Calculated properties

## m-HfO2, N replacing O next to Sn replacing Hf, charge +2, spin 1/2, on the O site with 3 Hf at a mean 2.08 Å, about C1 symmetry, nucleus: Hf with 7 O at 2.05 to 2.26 Å, 3.06 Å from the atom with the most spin
r2SCAN on HSE06 geometries results
remark: the isotropic part lacks core polarization
isotropic hyperfine coupling constant of ¹⁷⁷Hf: 17.5 MHz
dipolar ¹⁷⁷Hf hyperfine coupling constant T (A∥ = a_iso + 2T): 1.46 MHz